Simulation summary

## P$\bar{3}$m1 ZrS$_{2}$(0001) on top of P2$_{1}$/c Ba$_{3}$P$_{14}$(10$\bar{1}$)
r²SCAN+rVV10 with HSE06 band edges results
valence offset (film less substrate): -0.45 eV
conduction offset (film less substrate): -1.21 eV

## P4$_{2}$/mnm MgF$_{2}$(100) on top of Pnma BaSi$_{2}$O$_{5}$(100)
r²SCAN+rVV10 with HSE06 band edges results
valence offset (film less substrate): -4.42 eV
conduction offset (film less substrate): -1.47 eV

## C2/c Ta2O5(110) on P42/nmc Zn3P2(101)
r²SCAN+rVV10 with HSE06 band edges results
valence offset (film less substrate): -3.28 eV
conduction offset (film less substrate): 0.24 eV

## P$\bar{4}$m2 InGaAs$_{2}$(100) [zincblende (110)] on top of F$\bar{4}$3m CdS(110)
r²SCAN+rVV10 with dielectric-dependent hybrid r²SCAN band edges results
remark: not checked against measurements
valence offset (film less substrate): 1.68 eV
conduction offset (film less substrate): -0.34 eV

## P$\bar{4}$m2 AlInP$_{2}$(100) [zincblende (110)] on top of Pnma TaVO$_{5}$(100)
r²SCAN+rVV10 with HSE06 band edges results
valence offset (film less substrate): 3.01 eV
conduction offset (film less substrate): 1.70 eV

## P$\bar{3}$m1 SnSe$_{2}$(0001) on top of Fm$\bar{3}$m ScN(100)
r²SCAN+rVV10 with HSE06 band edges results
valence offset (film less substrate): -0.97 eV
conduction offset (film less substrate): -0.63 eV

## Fm$\bar{3}$m Li$_{2}$O(111) on top of Pmc2$_{1}$ InGaN$_{2}$(010) [wurtzite (10-10)]
r²SCAN+rVV10 with HSE06 band edges results
valence offset (film less substrate): -1.45 eV
conduction offset (film less substrate): 3.62 eV

## P4$_{2}$/mnm CoF$_{2}$(101) on top of R3m MoS$_{2}$(0001)
r²SCAN+rVV10 with HSE06 band edges results
valence offset (film less substrate): -1.47 eV
conduction offset (film less substrate): 2.09 eV

## P3$_{2}$21 SiO$_{2}$(10$\bar{1}$0) on top of P6$_{3}$mc AlN(11$\bar{2}$0)
r²SCAN+rVV10 with HSE06 band edges results
valence offset (film less substrate): -2.37 eV
conduction offset (film less substrate): -0.15 eV

## P$\bar{4}$m2 InGaSb$_{2}$(100) [zincblende (110)] on top of P2$_{1}$/c Pb$_{2}$O$_{3}$(100)
r²SCAN+rVV10 with HSE06 band edges results
valence offset (film less substrate): 1.36 eV
conduction offset (film less substrate): -0.52 eV

## Amm2 BaTiO$_{3}$(010) on top of F$\bar{4}$3m GaN(110)
r²SCAN+rVV10 with HSE06 band edges results
valence offset (film less substrate): -1.87 eV
conduction offset (film less substrate): -1.36 eV

## F-43m InAs(110) on F-43m GaSb(110)
r²SCAN+rVV10 with HSE06 band edges results
valence offset (film less substrate): -0.57 eV
observed: the interface of GaSb with InAs: valence band offset 0.51 eV (GaSb's edge is the higher)